Calculated properties

When monoclinic CrBrCl2 [#12] is calculated with r2SCAN+U+rVV10, the electron effective mass m* (in-plane) is 4.2 m0, the electron DOS effective mass is 3.0 m0, the conduction-band effective DOS at 300 K is 1.3e+20 cm^-3, the separation between the lowest conduction band and the next one of the same spin is 0.01 eV, the separation between the spin-up and spin-down conduction band minima is 1.08 eV and the hole effective mass mh* is 3.1 m0.

We ran r2SCAN+rVV10 on monoclinic Ga2AlTe3 [#12] and found that its electron effective mass m* (in-plane) is 0.27 m0, its electron DOS effective mass is 0.52 m0, its conduction-band effective DOS at 300 K is 9.4e+18 cm^-3, its E_CB2 − E_CB1 is 0.08 eV, its hole effective mass mh* is 0.86 m0 and its in-plane hole effective mass m*h,∥ is 1.1 m0.

When monoclinic Tl3AgS2 [#12] is calculated with r2SCAN+rVV10, the electron effective mass m* (in-plane) is 0.46 m0, the electron DOS effective mass is 1.3 m0, the conduction-band effective DOS at 300 K is 3.6e+19 cm^-3, the E_CB2 − E_CB1 is 0.50 eV, the hole effective mass mh* is 0.72 m0 and the in-plane hole effective mass m*h,∥ is 1.2 m0.

We ran r2SCAN+rVV10 on HgTcF6 [C2/m] and found that its electron effective mass m* (in-plane) is 0.68 m0, its electron DOS effective mass is 0.83 m0, its conduction-band effective DOS at 300 K is 1.9e+19 cm^-3, its separation between the lowest conduction band and the next one of the same spin is 0.79 eV, its hole effective mass mh* is 25 m0 and its in-plane hole effective mass m*h,∥ is 18 m0.

When CuN4O10 [P21/m] is calculated with r2SCAN+rVV10, the electron effective mass m* (in-plane) is 21 m0, the electron DOS effective mass is 15 m0, the conduction-band effective DOS at 300 K is 1.5e+21 cm^-3, the separation between the lowest conduction band and the next one of the same spin is 0.18 eV, the hole effective mass mh* is 22 m0 and the in-plane hole effective mass m*h,∥ is 16 m0.

We ran r2SCAN+rVV10 on CH4LiO3P [P21/c] and found that its electron effective mass m* (in-plane) is 0.61 m0, its electron DOS effective mass is 0.62 m0, its conduction-band effective DOS at 300 K is 1.2e+19 cm^-3, its E_CB2 − E_CB1 is 1.12 eV, its hole effective mass mh* is 5.0 m0 and its in-plane hole effective mass m*h,∥ is 3.4 m0.

When orthorhombic GaRhO3 [#36] is calculated with r2SCAN+rVV10, the electron effective mass m* (in-plane) is 3.1 m0, the electron DOS effective mass is 8.7 m0, the conduction-band effective DOS at 300 K is 6.4e+20 cm^-3, the E_CB2 − E_CB1 is 0.00 eV, the hole effective mass mh* is 2.4 m0 and the in-plane hole effective mass m*h,∥ is 1.6 m0.

We ran r2SCAN+rVV10 on orthorhombic ZrSnF6 [#67] and found that its electron effective mass m* (in-plane) is 1.6 m0, its electron DOS effective mass is 6.7 m0, its conduction-band effective DOS at 300 K is 4.3e+20 cm^-3, its E_CB2 − E_CB1 is 0.02 eV, its hole effective mass mh* is 1.7 m0 and its in-plane hole effective mass m*h,∥ is 1.9 m0.

We ran r2SCAN+rVV10 on orthorhombic KAl2(PO4)2F·4H2O [#32] and found that its electron effective mass m* (in-plane) is 0.57 m0, its electron DOS effective mass is 0.56 m0, its conduction-band effective DOS at 300 K is 1.1e+19 cm^-3, its E_CB2 − E_CB1 is 1.12 eV, its hole effective mass mh* is 23 m0 and its in-plane hole effective mass m*h,∥ is 17 m0.

We ran r2SCAN+rVV10 on IrHCl4 [C2/c] and found that its electron effective mass m* (in-plane) is 1.6 m0, its electron DOS effective mass is 8.0 m0, its conduction-band effective DOS at 300 K is 5.7e+20 cm^-3, its E_CB2 − E_CB1 is 0.00 eV, its hole effective mass mh* is 4.1 m0 and its in-plane hole effective mass m*h,∥ is 2.9 m0.

When orthorhombic ZnSbI [#63] is calculated with r2SCAN+rVV10, the electron effective mass m* (in-plane) is 0.18 m0, the electron DOS effective mass is 0.24 m0, the conduction-band effective DOS at 300 K is 3e+18 cm^-3, the E_CB2 − E_CB1 is 0.21 eV, the hole effective mass mh* is 0.31 m0 and the in-plane hole effective mass m*h,∥ is 0.23 m0.

When monoclinic CaCdCl4 [#10] is calculated with r2SCAN+rVV10, the electron effective mass m* (in-plane) is 0.43 m0, the electron DOS effective mass is 0.50 m0, the conduction-band effective DOS at 300 K is 8.8e+18 cm^-3, the E_CB2 − E_CB1 is 1.63 eV, the hole effective mass mh* is 3.7 m0 and the in-plane hole effective mass m*h,∥ is 6.5 m0.

We ran r2SCAN+rVV10 on monoclinic GdIrBr6 [#5] and found that its electron effective mass m* (in-plane) is 3.7 m0, its electron DOS effective mass is 3.5 m0, its conduction-band effective DOS at 300 K is 1.6e+20 cm^-3, its separation between the lowest conduction band and the next one of the same spin is 0.11 eV, its separation between the spin-up and spin-down conduction band minima is 0.05 eV and its hole effective mass mh* is 2.2 m0.

When triclinic ScPSe3S [#2] is calculated with r2SCAN+rVV10, the electron effective mass m* (in-plane) is 0.68 m0, the electron DOS effective mass is 1.6 m0, the conduction-band effective DOS at 300 K is 5.3e+19 cm^-3, the E_CB2 − E_CB1 is 0.58 eV, the hole effective mass mh* is 1.3 m0 and the in-plane hole effective mass m*h,∥ is 1.1 m0.

We ran r2SCAN+U+rVV10 on alpha-molybdenum(II) chloride and found that its electron effective mass m* (in-plane) is 20 m0, its electron DOS effective mass is 26 m0, its conduction-band effective DOS at 300 K is 3.3e+21 cm^-3, its E_CB2 − E_CB1 is 0.00 eV, its hole effective mass mh* is 7.9 m0 and its in-plane hole effective mass m*h,∥ is 10 m0.

We ran r2SCAN+rVV10 on monoclinic Sb2OF8 [#12] and found that its electron effective mass m* (in-plane) is 0.58 m0, its electron DOS effective mass is 0.76 m0, its conduction-band effective DOS at 300 K is 1.7e+19 cm^-3, its E_CB2 − E_CB1 is 2.62 eV, its hole effective mass mh* is 3.8 m0 and its in-plane hole effective mass m*h,∥ is 2.5 m0.

When CdBrF [P21/m] is calculated with r2SCAN+rVV10, the electron effective mass m* (in-plane) is 0.35 m0, the electron DOS effective mass is 0.35 m0, the conduction-band effective DOS at 300 K is 5.3e+18 cm^-3, the E_CB2 − E_CB1 is 2.28 eV, the hole effective mass mh* is 1.2 m0 and the in-plane hole effective mass m*h,∥ is 0.84 m0.

When Zn2MnI6 [C2/m] is calculated with r2SCAN+U+rVV10, the electron effective mass m* (in-plane) is 0.34 m0, the electron DOS effective mass is 0.55 m0, the conduction-band effective DOS at 300 K is 1e+19 cm^-3, the separation between the lowest conduction band and the next one of the same spin is 0.08 eV, the hole effective mass mh* is 0.82 m0 and the in-plane hole effective mass m*h,∥ is 0.55 m0.

When monoclinic Na2SiO2(OH)2·5H2O [#4] is calculated with r2SCAN+rVV10, the electron effective mass m* (in-plane) is 0.50 m0, the electron DOS effective mass is 0.50 m0, the conduction-band effective DOS at 300 K is 8.9e+18 cm^-3, the E_CB2 − E_CB1 is 1.45 eV, the hole effective mass mh* is 14 m0 and the in-plane hole effective mass m*h,∥ is 24 m0.

We ran r2SCAN+rVV10 on monoclinic In(SeH)Se [#7] and found that its electron effective mass m* (in-plane) is 0.18 m0, its electron DOS effective mass is 0.18 m0, its conduction-band effective DOS at 300 K is 2e+18 cm^-3, its E_CB2 − E_CB1 is 1.26 eV, its hole effective mass mh* is 0.99 m0 and its in-plane hole effective mass m*h,∥ is 0.70 m0.

We ran r2SCAN+rVV10 on triclinic Sr(H2SO4)(HSO4)2 [#2] and found that its electron effective mass m* (in-plane) is 0.55 m0, its electron DOS effective mass is 0.55 m0, its conduction-band effective DOS at 300 K is 1e+19 cm^-3, its E_CB2 − E_CB1 is 1.35 eV, its in-plane hole effective mass m*h,∥ is 37 m0 and its hole DOS effective mass is 18 m0.

We ran r2SCAN+rVV10 on orthorhombic C2H7NaO4S2 [#33] and found that its electron effective mass m* (in-plane) is 0.64 m0, its electron DOS effective mass is 1.6 m0, its conduction-band effective DOS at 300 K is 5.3e+19 cm^-3, its E_CB2 − E_CB1 is 0.00 eV, its hole effective mass mh* is 5.5 m0 and its in-plane hole effective mass m*h,∥ is 3.8 m0.

When monoclinic C12H14Br2I4N2Pb [#14] is calculated with r2SCAN+rVV10, the electron effective mass m* (in-plane) is 0.34 m0, the electron DOS effective mass is 0.93 m0, the conduction-band effective DOS at 300 K is 2.3e+19 cm^-3, the E_CB2 − E_CB1 is 0.35 eV, the hole effective mass mh* is 0.77 m0 and the in-plane hole effective mass m*h,∥ is 0.51 m0.

When monoclinic WO(Se2O5)(SeO3) [#9] is calculated with r2SCAN+rVV10, the electron effective mass m* (in-plane) is 2.0 m0, the electron DOS effective mass is 2.6 m0, the conduction-band effective DOS at 300 K is 1e+20 cm^-3, the E_CB2 − E_CB1 is 0.40 eV, the hole effective mass mh* is 9.4 m0 and the in-plane hole effective mass m*h,∥ is 17 m0.

We ran r2SCAN+rVV10 on alpha-Ti(HPO4)2·H2O and found that its electron effective mass m* (in-plane) is 4.6 m0, its electron DOS effective mass is 12 m0, its conduction-band effective DOS at 300 K is 1.1e+21 cm^-3, its E_CB2 − E_CB1 is 0.00 eV, its hole effective mass mh* is 8.8 m0 and its in-plane hole effective mass m*h,∥ is 6.1 m0.

We ran r2SCAN+rVV10 on monoclinic CaGeI4 [#12] and found that its electron effective mass m* (in-plane) is 0.33 m0, its electron DOS effective mass is 0.55 m0, its conduction-band effective DOS at 300 K is 1e+19 cm^-3, its E_CB2 − E_CB1 is 0.56 eV, its hole effective mass mh* is 1.2 m0 and its in-plane hole effective mass m*h,∥ is 1.0 m0.

We ran r2SCAN+rVV10 on monoclinic NH4V3O8 [#11] and found that its electron effective mass m* (in-plane) is 2.1 m0, its electron DOS effective mass is 4.6 m0, its conduction-band effective DOS at 300 K is 2.5e+20 cm^-3, its E_CB2 − E_CB1 is 0.33 eV, its hole effective mass mh* is 8.6 m0 and its in-plane hole effective mass m*h,∥ is 6.2 m0.

We ran r2SCAN+rVV10 on CaMgCl4 [P2/m] and found that its electron effective mass m* (in-plane) is 0.53 m0, its electron DOS effective mass is 0.62 m0, its conduction-band effective DOS at 300 K is 1.2e+19 cm^-3, its E_CB2 − E_CB1 is 0.50 eV, its hole effective mass mh* is 1.6 m0 and its in-plane hole effective mass m*h,∥ is 4.4 m0.

We ran r2SCAN+rVV10 on monoclinic HgCdRe2O8 [#12] and found that its electron effective mass m* (in-plane) is 3.5 m0, its electron DOS effective mass is 3.2 m0, its conduction-band effective DOS at 300 K is 1.4e+20 cm^-3, its E_CB2 − E_CB1 is 0.00 eV, its hole effective mass mh* is 3.7 m0 and its in-plane hole effective mass m*h,∥ is 2.5 m0.

When MnIBr [P21/c] is calculated with r2SCAN+U+rVV10, the electron effective mass m* (in-plane) is 0.95 m0, the electron DOS effective mass is 5.0 m0, the conduction-band effective DOS at 300 K is 2.8e+20 cm^-3, the separation between the lowest conduction band and the next one of the same spin is 0.00 eV, the hole effective mass mh* is 2.2 m0 and the in-plane hole effective mass m*h,∥ is 1.5 m0.

We ran r2SCAN+rVV10 on monoclinic C14H20Cl2N2Na2O7S2 [#5] and found that its electron effective mass m* (in-plane) is 6.0 m0, its electron DOS effective mass is 8.0 m0, its conduction-band effective DOS at 300 K is 5.7e+20 cm^-3, its E_CB2 − E_CB1 is 0.06 eV, its hole DOS effective mass is 26 m0 and its effective density of states in the valence band at 300 K is 3.3e+21 cm^-3.

When monoclinic pertechnetyl fluoride [#14] is calculated with r2SCAN+rVV10, the electron effective mass m* (in-plane) is 4.6 m0, the electron DOS effective mass is 6.4 m0, the conduction-band effective DOS at 300 K is 4.1e+20 cm^-3, the E_CB2 − E_CB1 is 0.00 eV, the hole effective mass mh* is 5.9 m0 and the in-plane hole effective mass m*h,∥ is 5.7 m0.